The initial uptake of MoOCl4 with no inhibitor on bare Mo(110) versus α-cristobalite SiO2(101) with 4.9 Cl per nm² (precursor partial pressure 10 Pa) was studied in transition-state theory on optB88-vdW//r²SCAN+rVV10 (no better than guessing on published processes) (remark: r2SCAN+rVV10 missed its lab check on sticking probabilities; first steps on ideal surfaces, not a film's selectivity; the limits are for a further step that takes 1 s or no time; this approach missed its lab check on selectivity; uptake on Mo(110) may be too high), where its lower limit of log10 of the uptake rate on Mo(110) over that on chlorinated cristobalite (250 °C) equals 13.6, its lower limit of log10 of the uptake rate on Mo(110) over that on chlorinated cristobalite (400 °C) equals 11.7, its lower limit of log10 of the uptake rate on Mo(110) over that on chlorinated cristobalite (550 °C) equals 10.5, its upper limit of log10 of the uptake rate on Mo(110) over that on chlorinated cristobalite (250 °C) equals 15.0, its upper limit of log10 of the uptake rate on Mo(110) over that on chlorinated cristobalite (400 °C) equals 15.5 and its upper limit of log10 of the uptake rate on Mo(110) over that on chlorinated cristobalite (550 °C) equals 15.8.